| Formula | Space group | System | Theory | Remark | Result |
|---|---|---|---|---|---|
| S4SnTi | P3m1 | - | PET-MAD-S 1.6+D3(BJ) (machine-learned potential) | - | compression modulus 41 GPa |
| In2GaPAs2 | Cm | +1% uniaxial strain along [001] | PBEsol | doubtful: the gap is so narrow that the bands may be crossed or inverted | calculated E_g^dir 0.040 eV |